With transition-state theory on HSE06-D3(BJ)//r2SCAN+rVV10, we obtain for MoO2Cl2 adsorbed on Si(100)-(2×1), with one NH2 and one H on each dimer, and every NH2 on the same side of the row (1.18 nm² cell) (remark: not checked against measurements) an Arrhenius activation energy of molecular desorption at 250 °C of 1.21 eV, a decadic logarithm of the molecular desorption rate constant in s⁻¹ at 150 °C of 4.4, a decadic logarithm of the molecular desorption rate constant in s⁻¹ at 250 °C of 7.2, a decadic logarithm of the molecular desorption rate constant in s⁻¹ at 350 °C of 9.0 and a decadic logarithm of the molecular desorption rate constant in s⁻¹ at 450 °C of 10.4.
Calculations on tetrakis(dimethylamido)hafnium adsorbed on a full inhibitor layer of (3-aminopropyl)triethoxysilane (bound by APTES → SiC7H18NO2* + C2H5O*; 1.3 per nm²), less one molecule per cell, on pristine W(110) (1.48 nm² of surface per supercell) with transition-state theory on r2SCAN+rVV10 (remark: not checked against measurements; the inhibitors move aside, over an unknown barrier; with estimated vibrations) yield an Arrhenius activation energy of molecular desorption at 250 °C of 2.60 eV, a log10 of the attempt frequency for molecular desorption in s⁻¹ at 250 °C of 23.7, a decadic logarithm of the molecular desorption rate constant in s⁻¹ at 150 °C of -7.4, a decadic logarithm of the molecular desorption rate constant in s⁻¹ at 250 °C of -1.4 and a decadic logarithm of the molecular desorption rate constant in s⁻¹ at 350 °C of 2.6.
Calculations on bis(ethylcyclopentadienyl)ruthenium adsorbed on a full inhibitor layer of butanethiol (bound by BuSH → C4H9S* + ½ H2; 5.0 per nm²) on Mo(110) with a (2×1) overlayer of 0.5 ML O in threefold hollow sites (1.82 nm² of surface per supercell) with transition-state theory on rev-vdW-DF2//r2SCAN+rVV10 (remark: not checked against measurements; with estimated vibrations) yield an Arrhenius activation energy of molecular desorption at 250 °C of 0.60 eV, a decadic logarithm of the molecular desorption rate constant in s⁻¹ at 150 °C of 11.1 and a decadic logarithm of the molecular desorption rate constant in s⁻¹ at 250 °C of 12.5.
With transition-state theory on HSE06-D3(BJ)//r2SCAN+rVV10, we obtain for MoO2Cl2 adsorbed on a full inhibitor layer of trimethoxy(phenyl)silane (bound by SiPh(OMe)3 + H* → SiC8H11O2* + CH4O; 1.8 per nm²) on a-Al2O3 (7.2 OH/nm²) (1.11 nm² of surface per supercell) (remark: not checked against measurements; one patch of a glass that a learned potential made; the slab has a lower form; with estimated vibrations) an Arrhenius activation energy of molecular desorption at 400 °C of 0.88 eV, a decadic logarithm of the molecular desorption rate constant in s⁻¹ at 250 °C of 10.0, a decadic logarithm of the molecular desorption rate constant in s⁻¹ at 400 °C of 11.9 and a decadic logarithm of the molecular desorption rate constant in s⁻¹ at 550 °C of 13.1.
Calculations on trichloro(cyclopentadienyl)hafnium adsorbed on a full inhibitor layer of aniline (bound by aniline + OH* → C6H6N* + H2O; 4.2 per nm²), less one molecule per cell, on a-HfO2 (6.7 OH/nm²) (1.19 nm² of surface per supercell) with transition-state theory on rev-vdW-DF2//r2SCAN+rVV10 (remark: not checked against measurements; one patch of a glass that a learned potential made; with estimated vibrations) yield an Arrhenius activation energy of molecular desorption at 250 °C of 0.52 eV, a decadic logarithm of the molecular desorption rate constant in s⁻¹ at 150 °C of 11.5 and a decadic logarithm of the molecular desorption rate constant in s⁻¹ at 250 °C of 12.7.
Calculations on H2 adsorbed on a full inhibitor layer of N,N-dimethylaniline (bound by PhNMe2 → C8H10N* + ½ H2; 2.2 per nm²) on clean TiN(100) (1.78 nm² of surface per supercell) with transition-state theory on optB88-vdW//r2SCAN+rVV10 (remark: r2SCAN+rVV10 missed its lab check on layers' densities and losses) yield an Arrhenius activation energy of molecular desorption at 250 °C of 0.01 eV, a decadic logarithm of the molecular desorption rate constant in s⁻¹ at 150 °C of 12.5, a decadic logarithm of the molecular desorption rate constant in s⁻¹ at 250 °C of 12.5, a decadic logarithm of the molecular desorption rate constant in s⁻¹ at 350 °C of 12.6 and a decadic logarithm of the molecular desorption rate constant in s⁻¹ at 450 °C of 12.5.
With transition-state theory on r2SCAN+rVV10, we obtain for tricarbonyl(2,3-dimethylbutadiene)ruthenium adsorbed on bare cubic TaN(100), distorted (1.54 nm² of surface per supercell) (remark: not checked against measurements; a structure isn't fully relaxed; includes a rearrangement of the surface; its electronic state is in doubt; the adsorbed molecule has a nearly broken bond; the ideal slab's distortion is peculiar to this cell) an Arrhenius activation energy of molecular desorption at 250 °C of 3.55 eV, a log10 of the attempt frequency for molecular desorption in s⁻¹ at 250 °C of 20.9, a decadic logarithm of the molecular desorption rate constant in s⁻¹ at 150 °C of -21.4, a decadic logarithm of the molecular desorption rate constant in s⁻¹ at 250 °C of -13.3, a decadic logarithm of the molecular desorption rate constant in s⁻¹ at 350 °C of -7.8 and a decadic logarithm of the molecular desorption rate constant in s⁻¹ at 450 °C of -3.9.
With transition-state theory on r2SCAN+rVV10, we obtain for tris(acetylacetonato)iridium adsorbed on a full inhibitor layer of (dimethylamino)trimethylsilane (bound by SiMe3(NMe2) → SiC5H14N* + ½ H2; 1.9 per nm²), less one molecule per cell, on pristine Ru(0001) (1.57 nm² of surface per supercell) (remark: not checked against measurements; with estimated vibrations) an Arrhenius activation energy of molecular desorption at 250 °C of 1.65 eV, a log10 of the attempt frequency for molecular desorption in s⁻¹ at 250 °C of 22.8, a decadic logarithm of the molecular desorption rate constant in s⁻¹ at 150 °C of 3.1, a decadic logarithm of the molecular desorption rate constant in s⁻¹ at 250 °C of 6.9 and a decadic logarithm of the molecular desorption rate constant in s⁻¹ at 350 °C of 9.4.
Calculations on H2 adsorbed on wurtzite CoO(0001) with 5.7 bridging OH per nm² (a model of cobalt's native oxide), carrying the product of Ru(dmbd)(CO)3 → Ru(dmbd)(CO)2* + CO (1.40 nm² of surface per supercell) with transition-state theory on HSE06-D3(BJ)//r2SCAN+rVV10 (remark: not checked against measurements) yield an Arrhenius activation energy of molecular desorption at 250 °C of 0.04 eV, a decadic logarithm of the molecular desorption rate constant in s⁻¹ at 150 °C of 12.6, a decadic logarithm of the molecular desorption rate constant in s⁻¹ at 250 °C of 12.7, a decadic logarithm of the molecular desorption rate constant in s⁻¹ at 350 °C of 12.7 and a decadic logarithm of the molecular desorption rate constant in s⁻¹ at 450 °C of 12.8.
With transition-state theory on r2SCAN+rVV10, we obtain for MoF6 adsorbed on Co(0001) slab carrying a complete H adlayer in the fcc hollows (0.84 nm² of surface per supercell) (remark: not checked against measurements; another reaction may be faster; crowded by its periodic images; the adsorbed molecule is an ion) an Arrhenius activation energy of molecular desorption at 250 °C of 0.54 eV, a log10 of the attempt frequency for molecular desorption in s⁻¹ at 250 °C of 14.3, a decadic logarithm of the molecular desorption rate constant in s⁻¹ at 150 °C of 7.9, a decadic logarithm of the molecular desorption rate constant in s⁻¹ at 250 °C of 9.1, a decadic logarithm of the molecular desorption rate constant in s⁻¹ at 350 °C of 9.9 and a decadic logarithm of the molecular desorption rate constant in s⁻¹ at 450 °C of 10.5.
With transition-state theory on r2SCAN+rVV10, we obtain for H2 adsorbed on hydroxylated monoclinic ZrO2(-111), with 4.5 bridging OH per nm², carrying the product of Mo(PhEt)2 → Mo(PhEt)* + PhEt (1.33 nm² cell) (remark: not checked against measurements; the precursor's own reaction is doubtful) an Arrhenius activation energy of molecular desorption at 250 °C of 0.12 eV, a log10 of the attempt frequency for molecular desorption in s⁻¹ at 250 °C of 13.9, a decadic logarithm of the molecular desorption rate constant in s⁻¹ at 150 °C of 12.5, a decadic logarithm of the molecular desorption rate constant in s⁻¹ at 250 °C of 12.8, a decadic logarithm of the molecular desorption rate constant in s⁻¹ at 350 °C of 12.9 and a decadic logarithm of the molecular desorption rate constant in s⁻¹ at 450 °C of 13.0.
With transition-state theory on HSE06-D3(BJ)//r2SCAN+rVV10, we obtain for MoF6 adsorbed on hydroxylated (0001) face of hexagonal La2O3 at an areal OH density of 10.0 nm⁻² (1.20 nm² of surface per supercell) (remark: not checked against measurements; includes a surface proton's move; the slab has a lower form; the surface has many forms, and lower ones may exist) an Arrhenius activation energy of molecular desorption at 250 °C of 3.51 eV, a decadic logarithm of the molecular desorption rate constant in s⁻¹ at 150 °C of -23.0, a decadic logarithm of the molecular desorption rate constant in s⁻¹ at 250 °C of -15.0, a decadic logarithm of the molecular desorption rate constant in s⁻¹ at 350 °C of -9.5 and a decadic logarithm of the molecular desorption rate constant in s⁻¹ at 450 °C of -5.6.
Calculations on H2 adsorbed on a full inhibitor layer of butyltrihydroxysilane (bound by Si(nBu)(OH)3 → SiC4H11O3* + H*; 2.8 per nm²) on SiOCH, modeled as methylated amorphous SiO2 with 2.8 Si-CH3 and 1.4 OH per nm² (1.45 nm² of surface per supercell) with transition-state theory on ωB97M-V//r2SCAN+rVV10 (remark: r2SCAN+rVV10 missed its lab check on layers' densities and losses; one patch of a glass that a learned potential made; the slab may have a lower form) yield an Arrhenius activation energy of molecular desorption at 250 °C of 0.02 eV, a decadic logarithm of the molecular desorption rate constant in s⁻¹ at 150 °C of 12.1, a decadic logarithm of the molecular desorption rate constant in s⁻¹ at 250 °C of 12.2, a decadic logarithm of the molecular desorption rate constant in s⁻¹ at 350 °C of 12.2 and a decadic logarithm of the molecular desorption rate constant in s⁻¹ at 450 °C of 12.2.
Calculations on HfCl4 adsorbed on a full inhibitor layer of bis(dimethylamino)dimethylsilane (bound by SiMe2(NMe2)2 + H* → SiC4H12N* + C2H7N; 2.0 per nm²) on OH-terminated a-MoO3 (4.1 OH/nm²) as a model for molybdenum native oxide (1.46 nm² of surface per supercell) with transition-state theory on rev-vdW-DF2//r2SCAN+rVV10 (remark: not checked against measurements; one patch of a glass that a learned potential made; with estimated vibrations) yield an Arrhenius activation energy of molecular desorption at 250 °C of 0.88 eV, a decadic logarithm of the molecular desorption rate constant in s⁻¹ at 150 °C of 7.3, a decadic logarithm of the molecular desorption rate constant in s⁻¹ at 250 °C of 9.3 and a decadic logarithm of the molecular desorption rate constant in s⁻¹ at 350 °C of 10.7.
With transition-state theory on rev-vdW-DF2//r2SCAN+rVV10, we obtain for tetrakis(dimethylamido)hafnium adsorbed on a full inhibitor layer of 3-hexyne (bound by hexyne → C6H10*; 0.6 per nm²) on native-oxide model for ruthenium consisting of a disordered RuO2 layer on Ru(0001) with 3.8 OH per square nanometre (1.57 nm² of surface per supercell) (remark: not checked against measurements; its electronic state is in doubt; one patch of a glass that a learned potential made; with estimated vibrations) an Arrhenius activation energy of molecular desorption at 250 °C of 2.48 eV, a decadic logarithm of the molecular desorption rate constant in s⁻¹ at 150 °C of -7.4, a decadic logarithm of the molecular desorption rate constant in s⁻¹ at 250 °C of -1.7 and a decadic logarithm of the molecular desorption rate constant in s⁻¹ at 350 °C of 2.1.
With transition-state theory on r2SCAN+rVV10, we obtain for bis(ethylcyclopentadienyl)ruthenium adsorbed on a full inhibitor layer of phenol (bound by phenol → C6H5O* + H*; 1.7 per nm²) on amorphous Si3N4 with surface densities of 4.3 NH2 and 4.3 NH per nm² (1.16 nm² of surface per supercell) (remark: not checked against measurements; one patch of a glass that a learned potential made; the slab has a lower form; with estimated vibrations) an Arrhenius activation energy of molecular desorption at 250 °C of 0.96 eV, a log10 of the attempt frequency for molecular desorption in s⁻¹ at 250 °C of 18.2, a decadic logarithm of the molecular desorption rate constant in s⁻¹ at 150 °C of 6.8, a decadic logarithm of the molecular desorption rate constant in s⁻¹ at 250 °C of 9.0 and a decadic logarithm of the molecular desorption rate constant in s⁻¹ at 350 °C of 10.5.
Calculations on bis(cyclopentadienyl)ruthenium adsorbed on amorphous Si2N2O surface model with NH2, OH and NH groups at respective areal densities of 1.7, 3.4 and 3.4 nm⁻² (1.18 nm² of surface per supercell) with transition-state theory on rev-vdW-DF2//r2SCAN+rVV10 (remark: not checked against measurements; one patch of a glass that a learned potential made; the slab has a lower form) yield an Arrhenius activation energy of molecular desorption at 250 °C of 0.56 eV, a decadic logarithm of the molecular desorption rate constant in s⁻¹ at 150 °C of 9.8, a decadic logarithm of the molecular desorption rate constant in s⁻¹ at 250 °C of 11.1, a decadic logarithm of the molecular desorption rate constant in s⁻¹ at 350 °C of 12.0 and a decadic logarithm of the molecular desorption rate constant in s⁻¹ at 450 °C of 12.6.